CaMg8Al4 [C2/m]; HSE12s; density of states within about 0.4 eV of the Fermi level: 0.351 states/eV per atom
Au1 In4 Pd15 [P4/mmm]; r²SCAN; lattice constant a: 4.003 Å; lattice constant c: 19.82 Å
ScAlGe [C2/m], (100) surface, 16.4 Å film; HSE (remark: doubtful: it includes the strain energy of another functional's geometry); surface energy: 1.02 J/m²
(10-10)-oriented Mo1 N2 Ti1 surface [P-3m1], slab thickness = 4.9 Å; GGA-PBEsol; density of states within about 0.2 eV of the Fermi level: 0.559 states/eV per atom
iron monoaluminide (FeAl) [Imma], (001)-oriented surface, slab thickness = 16.3 Å; PBEsol+DMFT; largest lasting moment of a d shell in the paramagnet: 2.018 μB; largest instantaneous moment of a d shell: 2.395 μB
B1 Pd2 [Pnnm], W incorporated on the Pd sublattice, 1-in-16 replacement; PET-MAD-S 1.6 (machine-learned potential); substitution energy: 2.09 eV
S7 Y5 [C2/m], neutral vacant S site (site 4 of 4), 36-atom supercell; HSE; density of states within about 0.4 eV of the Fermi level: 0.147 states/eV per atom
Ca1 F4 Mg1 [P4/mmm]; LDA (remark: doubtful: it includes the strain energy of another functional's geometry); energy of mixing from CaF2 and MgF2 in the Fm-3m structure: 41.12 meV/atom